First-principles data

Compound  Symmetry  System  Theory  Calculated band gap E$_{g}$ [eV]
TiCu$_{2}$SeTe$_{2}$  No. 36  -1.5% uniaxial strain parallel to [010]  HSE06  0.00
AlCu$_{3}$Ni  No. 107  5 GPa  HSE06  0.00
Ga$_{5}$B$_{3}$N$_{7}$Sb  No. 156  -  TM  0.00
Ti6Al3C2N  P6322  +1.5% biaxial strain in the (0001) plane  MGGAC  0.00
Ba$_{2}$KO$_{6}$Br  No. 225  -  PBE0  4.09
WCl$_{6}$  No. 162  -  GW (G₀W₀@HSE06)  3.43
Bi2Si3O9  P63/m  -  HSE12  5.59
SnTa$_{3}$C$_{4}$  No. 6  -  PBEsol  0.00
SnNiRhPrSb  No. 129  -  HSE06  0.00
In$_{2}$CoFe$_{4}$  No. 166  -1.5% uniaxial strain parallel to [0001]  PBEsol  0.00
Pb4STe3  R-3m  +3% biaxial strain in the (0001) plane  GW (G₀W₀@r2SCAN)  0.56
NiMoNb$_{2}$  No. 225  in the Nb$_{2}$MoRu lattice  HSE06  0.00